[r2SCAN+rVV10] SiMe3F adsorbed on bare Ir(111), 0.98 intact molecules per nm²: min. d(F–Ir), adsorbate F to surface Ir = 2.58 Å, maximum change in Si–F bond length upon adsorption = 0.024 Å